Calculated properties

GFN1-xTB (tight binding) predicts that W3PtS5Se3 (space group P3m1) has an electronic density of states near the Fermi level (within about 0.4 eV) of 0.338 states/eV per atom. PET-MAD-S 1.6 (machine-learned potential) predicts that HfTiB2 (space group Pmc21) has a bulk modulus B<sub>0</sub> of 162 GPa.